First-principles data

Crystal & Symmetry & System & Theory & Remark & Result \\
\hline
orthorhombic Sc3AsSeS & Imm2, No. 44 & - & RPA@r²SCAN & - & enthalpy of mixing ΔH_mix from the Immm end members Sc3AsSe2 and Sc3AsS2 6.325 meV/atom \\
NiC4N6 & P42/mnm & Ga substituting for C, 1 in 16 & r²SCAN+rVV10 & - & total spin moment per cell 7 Bohr magnetons; maximum local spin moment 1.671 Bohr magnetons \\
LuOBr & - & Te_Br defect in a sheet, 12.5% Te substitution & r²SCAN & doubtful: the moment doesn't fit the electron count, so bands are partly filled on this k-mesh & total spin moment per cell 0.778 Bohr magnetons; maximum local spin moment 0.484 Bohr magnetons \\
SrWO4 & - & (010)-cut slab, roughly 12 angstroms thick, using the ordered phase's crystallographic axes, outermost oxygen atoms replaced by sulfur & TASK & - & valence band maximum below the vacuum level 6.70 eV \\
cubic MnGa12 & Im-3, No. 204 & - & HSE & - & density of states N(E) averaged over approximately EF ± 0.4 eV 0.330 states/eV per atom; spin polarization P close to the Fermi level -7.00 %; maximum local spin moment 3.664 Bohr magnetons \\
monoclinic K2P2O5F2 & C2/c, No. 15 & - & PBEsol+U & - & calculated width of the largest electronic gap close to EF 5.243 eV; calculated energy gap between occupied and unoccupied states 5.243 eV \\
LiYF4 & I41/a & (001) surface, 8.0 Å film & r²SCAN & - & valence band maximum below the vacuum level 9.19 eV \\
hexagonal Sr3Ca2Al5Sn & P-6m2, No. 187 & - & PET-OMat-S (machine-learned potential) & - & modulus of rigidity (Hill average) 18.74 GPa; VRH Young's modulus 47.68 GPa; stiffness matrix element C11 58.94 GPa; stiffness matrix element C12 18.06 GPa; stiffness matrix element C13 18.83 GPa; stiffness matrix element C33 89.59 GPa \\
HfTa2MoC4 & I-4m2 & Sn substituting for Ta (site 1 of 2), 6.25% Sn & GGA-PBEsol & - & density of states N(E) averaged over approximately EF ± 0.4 eV 0.356 states/eV per atom \\
orthorhombic In2PAs & Pmn21, No. 31 & (110) surface, t_film = 8.2 Å & HISS & - & calculated minimum direct band gap 1.594 eV \\
orthorhombic Ca2GeS4 & Fddd, No. 70 & (001) surface, t_film = 7.5 Å & HSE & - & valence band maximum below the vacuum level 6.94 eV \\
tetragonal W2RhCo & I4/mmm, No. 139 & Zr_W defect, site fraction 1/16 & HSE & - & density of states N(E) averaged over approximately EF ± 0.4 eV 0.449 states/eV per atom \\
W2IrRh & - & (110) film, about 8 Å thick, with Ni for the outermost Rh & GGA-PBEsol & - & vacuum work function 4.69 eV \\
orthorhombic V2Cr2GaSe8 & Imm2, No. 44 & neutral Vac_Se defect (next to 2 Cr and 1 V), supercell of 26 atoms & HSE & - & density of states N(E) averaged over approximately EF ± 0.4 eV 0.036 states/eV per atom; spin polarization P close to the Fermi level 97.59 %; total spin moment per cell 20 Bohr magnetons; maximum local spin moment 3.391 Bohr magnetons \\
orthorhombic Co4PdNi & Amm2, No. 38 & (110) surface, t_film = 5.4 Å & HSE & - & calculated bandgap 0.00 eV \\
LaAuN & P4/nmm & (100) surface, 5.5 Å film & TM & doubtful: it includes the strain energy of another functional's geometry & surface energy σ 1.59 J/m² \\
orthorhombic K2AuAgO4 & Amm2, No. 38 & (010) surface, t_film = 10.7 Å & r²SCAN & - & surface energy σ 0.25 J/m² \\
cubic Ba3AlO & Pm-3m, No. 221 & - & MACE-MPA-0 (machine-learned potential) & - & volume per atom 33.0 A^3/atom \\
triclinic La3Y3PSb5 & P1, No. 1 & - & HSE & doubtful: it includes the strain energy of another functional's geometry & enthalpy of mixing ΔH_mix from the C2/m end members La6PSb5 and Y6PSb5 13.47 meV/atom \\
monoclinic CdHgSSe & Pm, No. 6 & Mg_Cd defect (site 1 of 2), site fraction 1/8 & evGW0@r²SCAN & doubtful: the k-mesh, or the interpolation on it, may be too coarse & calculated width of the largest electronic gap close to EF 0.534 eV; calculated energy gap between occupied and unoccupied states 0.534 eV \\
orthorhombic ZnV2O6 & Amm2, No. 38 & neutral Vac_O defect (2-fold site), 36-atom supercell, elemental reference states & r²SCAN & - & ΔEf 4.56 eV \\
orthorhombic VSnS4 & Imma, No. 74 & (110) surface, t_film = 4.9 Å & DFT-LDA & - & calculated bandgap 0.00 eV \\
tetragonal Ca4BiTe2Br & I4/mmm, No. 139 & (100) surface, t_film = 15.7 Å & r²SCAN & - & valence band maximum below the vacuum level 4.12 eV \\
Ba2HfS4 & P21/m & As substituting for S (site 1 of 3), 1 in 16 & TM & - & total spin moment per cell 1 Bohr magnetons; maximum local spin moment 0.321 Bohr magnetons \\